DFT results

When CrZrSnO6 (P42nm) (at 300 K) is calculated with r2SCAN+U, the phonon frequency below which 50% of the heat is carried for a grain size of 100 nm is 100 1/cm and the phonon frequency below which 90% of the heat is carried for a grain size of 100 nm is 237 1/cm.
We ran HSE06+SOC on electrons in BaBiO(BO3) (Pnma) and found that its Seebeck coefficient at 900 K and a carrier concentration of 1e+18 cm⁻³ is -774 uV/K, its Seebeck coefficient at 900 K and a carrier concentration of 1e+19 cm⁻³ is -576 uV/K, its Seebeck coefficient at 900 K and a carrier concentration of 1e+20 cm⁻³ is -379 uV/K and its Seebeck coefficient at 900 K and a carrier concentration of 1e+21 cm⁻³ is -186 uV/K.
When p-type transport in ordered In₀.₅Ga₀.₅O (R3̄m, no. 166) is calculated with HSE06+SOC, the Seebeck coefficient at 300 K and a carrier concentration of 1e+18 cm⁻³ is 151 uV/K, the Seebeck coefficient at 300 K and a carrier concentration of 1e+19 cm⁻³ is 140 uV/K and the Seebeck coefficient at 300 K and a carrier concentration of 1e+20 cm⁻³ is 33 uV/K.
When La₂MgZnS₅ (Cmc2₁, no. 36) is calculated with r2SCAN+SOC, the thermopower S (undoped, T = 900 K) is -314 uV/K.
When p-type transport in C₁₂H₁₂CdN₁₂ (P1̄, no. 2) is calculated with HSE06+SOC (remark: The holes are so heavy that they may hop rather than move in bands, which the calculation assumes), the Seebeck coefficient at 900 K and a carrier concentration of 1e+18 cm⁻³ is 839 uV/K, the Seebeck coefficient at 900 K and a carrier concentration of 1e+19 cm⁻³ is 641 uV/K, the Seebeck coefficient at 900 K and a carrier concentration of 1e+20 cm⁻³ is 442 uV/K and the Seebeck coefficient at 900 K and a carrier concentration of 1e+21 cm⁻³ is 242 uV/K.
When LaTeF (P-6m2) is calculated with DFT-r2SCAN, the effective longitudinal optical phonon frequency is 28 meV.
When ZnGa2TeS3 (P1) is calculated with DFT-r2SCAN (remark: signs depend on the cell's orientation), the Pockels coefficient r63 is 3.36 pm/V, the Pockels coefficient r41 is 3.35 pm/V, the Pockels coefficient r52 is 3.29 pm/V, the Pockels coefficient r11 is 1.82 pm/V, the Pockels coefficient r53 is 1.40 pm/V and the Pockels coefficient r31 is 1.07 pm/V.
We ran DFT-r2SCAN on Li₂Si₃O₇ (Pbcm, no. 57) (calculated at 300 K) and found that its lattice thermal conductivity is 4.3 W m-1 K-1, its phonon thermal conductivity of the isotopically pure crystal is 4.4 W m-1 K-1, its lattice thermal conductivity including grain-boundary scattering (100 nm grains) is 3.6 W m-1 K-1, its phononic thermal diffusivity is 2.0 mm²/s, its heat capacity at constant volume (C_v) is 2.15 MJ/(m³ K) and its C_v-weighted anharmonic phonon linewidth as % of frequency is 1.9.